crystal  space group  case  functional  remark  result
non-crystalline InGaZnO₄ formed by cooling at 3 kelvin per picosecond  -  H atom (neighbours Ga at 1.64 Å (which has 3 O), Zn at 1.71 Å (3 O); nearest O at 2.75 and 2.76 Å) at an O vacancy holding two H (charge 0; as two H on metals; the missing O was bonded to 1 In, 1 Ga and 2 Zn; nearest metals Ga at 1.9 Å, Zn at 2.2 Å, In at 2.4 Å, Zn at 2.5 Å and Ga at 3.5 Å)  HSE06 on r2SCAN geometries  such values missed their lab check, which had only other elements; a learned potential made the glass  ²H quadrupole coupling constant C_Q 0.081 MHz; electric field gradient asymmetry parameter 0.27
the reaction Ru(CH3C(CH)C(CH2)CH3)(CO)3* → Ru(CO)3* + CH3C(CH)C(CH2)CH3* on Ru(10-11)  -  -  harmonic transition-state theory on rev-vdW-DF2  this method missed its lab check on barriers; a ligand is bound by another atom than usual  base-10 logarithm of the per-site reverse rate constant in s⁻¹ at 300 °C and unit coverages 7.7
clean Si(001)-(2×1) surface  -  reaction Ga(CH3)3(g) → Ga(CH3)2* + CH3* (dissociative adsorption; the two halves go to the two atoms of one dimer) at whichever two nearby dimer atoms give the lowest path (bare Si and bare Si), surface supercell of 2.36 nm²  r2SCAN+rVV10  not checked against measurements  adsorption energy of the reactant before it reacts (negative values mean binding) -0.52 eV; overall reaction energy, from the separated reactants to the product -2.86 eV
amorphous SiO₂ with 4.1 Si-CH₃ groups/nm²  -  C atom (in a molecule with no bond to the surface; bonded to O and Co; one of 6 alike) of intact adsorbed dicobalt hexacarbonyl tert-butylacetylene, θ = 0.69 nm⁻²  r2SCAN ΔSCF on r2SCAN+rVV10 geometries  not checked against measurements; one small patch, and a learned potential made the glass; less sure, as electrons probably drifted into a level that the hole pulls down  core-level C 1s binding-energy shift (relative to C bonded to O and Co in gaseous CCTBA) -0.86 eV; final-state (screening) part of the C 1s shift (relative to C bonded to O and Co in gaseous CCTBA) -0.54 eV
hydroxylated monoclinic HfO2(001), with 7.6 bridging OH per nm²  -  reaction O-Hf(C5H5)(NMe2)2* + H2O → O-Hf(C5H5)(NMe2)(OH)* + HNMe2 (co-reactant's ligand exchange; following O-H* + HfCp(NMe2)3 → O-Hf(C5H5)(NMe2)2* + HNMe2; the grafted Hf is bonded to two O and one OH of the surface), 1.06 nm² cell  r2SCAN+rVV10  -  Hf-O internuclear distance across the new bond in the optimized product structure 1.99 Å
heavily doped SiGe (F-43m) with 3.12% substitution of Ge by Al ([Al] = 7.3×10²⁰ cm⁻³)  -  ordered alloy, periodically repeated neutral dopants, lattice constants fixed at the undoped r2SCAN values, no SOC  TASK on r2SCAN geometries  not checked against measurements  band velocity renormalization v/v_undoped at the Fermi surface (corrected for Brillouin-zone folding) 0.98; unfolded-band spectral weight at kF 93 %; Al-derived fraction of the band at the Fermi level EF 2.6 %; projection of the pristine host band onto the atom the dopant replaces, at the Fermi surface 1.9 %
the reaction acac* + HCOOH* → Hacac* + HCOO* on Mo(111)  -  Hacac: acetylacetone (enol), acac: acetylacetonate  rev-vdW-DF2  not checked against measurements  ΔEr (each adsorbed species calculated separately) 0.03 eV
gas-phase formation of SiHCl₂SiCl₃ and SiCl₄ from SiHCl₃ and Si₂Cl₆ by silylation  -  -  transition-state theory with Eckart tunneling on PW6B95-D3(BJ)//ωB97X-D3(BJ)  not checked against measurements  log10(k∞/cm³ molecule⁻¹ s⁻¹) at 100 °C -54.0; log10(k∞/cm³ molecule⁻¹ s⁻¹) at 200 °C -45.8; log10(k∞/cm³ molecule⁻¹ s⁻¹) at 300 °C -40.5; log10(k∞/cm³ molecule⁻¹ s⁻¹) at 400 °C -36.7
cubic PtAl  P2₁3, cubic  freestanding [111]-oriented nanowire, 0.42 nm in diameter,, modeled as a periodic Al₄Pt₄ cell of 8 atoms  DFT (r2SCAN)  this method missed its lab check on elements' work functions; partly reconstructed from the ideal cut; counted from a Fermi level inside its gap  electron work function 4.13 eV
Sb in place of one Pt atom 2.3 Å below the Pt(111) surface  -  -  rev-vdW-DF2  this method missed its lab check on pure metals  energy change on replacing one platinum atom with antimony drawn from gaseous SbH₃ less 3/2 H₂, the removed atom going to solid platinum -2.42 eV; E_seg (vs. equivalent site 4.6 Å deep, negative when this site is preferred) -0.35 eV
amorphous Al₂O₃ with 7.2 OH/nm²  -  WF6 adsorbed, supercell area of 1.11 nm²  r2SCAN+rVV10  includes a surface proton's move; one patch of a glass that a learned potential made; the slab has a lower form  dipole moment change per cell upon adsorption (positive end outward = positive) -0.67 e Å; zero-point vibrational energy correction to E_ads 0.11 eV; harmonic-limit adsorption entropy at 250 °C, 1 bar -204 J/(mol K)
gas-phase reaction AlCl3(C2H4) → AlCl3 + C2H4  -  -  CCSD(T)//PBE0-D3(BJ)  -  bond dissociation energy at 298 K (as an enthalpy) 49.1 kJ mol⁻¹